First-principles data

According to HISS, a Si vacancy near the interface of SiO2 on the (0001) and (000-1) faces of 4H-SiC (within the 4H-SiC layer, 6.4 Å from its C-polar (000-1) face adjoining SiO2 at interface 2, site bonded to 4 C) (remark: one site in one model; the defect moves or rebonds away from this site; the same calculation in HSE06 missed its lab check) has a transition level above valence band of 4H-SiC (+2/+1) of 1.45 eV and a transition level above valence band of 4H-SiC (+1/-1) of 2.24 eV.